Calculated properties

* La6CoTe2 in P31m, #157, barium-for-lanthanum substitution (Ba_La) (13-fold site), 1 in 18: HSE06 (remark: doubtful: the cells may differ in a second way, such as a distortion that only some of them made, so their differences needn't come from the stated change) energy of substitution 0.50 eV
* Ag2In2SSe3 in C2, #5, antimony-for-sulfur substitution (Sb_S), 1 in 4: optPBE-vdW (remark: doubtful: it includes the strain energy of another functional's geometry) energy of substitution 1.69 eV
* 211 MAX phase Ta2AlC, iridium-for-tantalum substitution (Ir_Ta), 1 in 16: r²SCAN energy of substitution 2.13 eV
* SnGe5Te6 in Cm, #8, indium-for-germanium substitution (In_Ge) (site 4 of 5), 1 in 15: r²SCAN energy of substitution -0.44 eV
* benitoite-type BaSi4O9, iridium-for-silicon substitution (Ir_Si) (4-fold site), 1 in 8: r2SCAN+D3(BJ)-ATM energy of substitution 9.06 eV
* monoclinic Y2O3 in C2/m, #12, scandium-for-yttrium substitution (Sc_Y) (site 1 of 3), 1 in 18: r2SCAN+rVV10 energy of substitution 0.54 eV
* ScSbO4 in I41md, Ge substituting for Sb, 1 in 4: r²SCAN energy of substitution 1.87 eV
* Hf2Ti3N4 in P-3m1, #164, oxygen-for-nitrogen substitution (O_N) (site 2 of 2), 1 in 16: r2SCAN+D3(BJ) energy of substitution -1.45 eV
* Sr2MgAu4In3 in C222, #21, cadmium-for-gold substitution (Cd_Au) (site 1 of 3), 1 in 12: vdW-DF-C09 (remark: doubtful: it includes the strain energy of another functional's geometry) energy of substitution 0.28 eV
* NaBS2 in R-3c, #167, oxygen-for-sulfur substitution (O_S) (2-fold site), 1 in 24: r2SCAN+D3(BJ) energy of substitution -2.91 eV
* enargite-type Cu3PS4, mercury-for-copper substitution (Hg_Cu) (site 1 of 2), 1 in 12: HSE06 (remark: doubtful: it includes the strain energy of another functional's geometry) energy of substitution 2.11 eV
* Ge2SiC in Pm, #6, gallium-for-silicon substitution (Ga_Si) (next to 3 C), 1 in 6: SG4 (remark: doubtful: it includes the strain energy of another functional's geometry) energy of substitution -0.06 eV
* CsCl-type NiAl, tungsten-for-nickel substitution (W_Ni), 1 in 16: SOGGA energy of substitution 2.61 eV
* In4Ga2PAs5 in C2, Pb substituting for In (next to 3 As and 1 P), 1 in 12: MS-B86bl (remark: doubtful: it includes the strain energy of another functional's geometry) energy of substitution 1.18 eV
* Zr6FeAs2 in P31m, Ga substituting for As, 1 in 6: r²SCAN energy of substitution 1.71 eV
* Zn2Si2P3As in C2, Ge substituting for As, 1 in 4: HSE06 (remark: doubtful: it includes the strain energy of another functional's geometry) energy of substitution 1.72 eV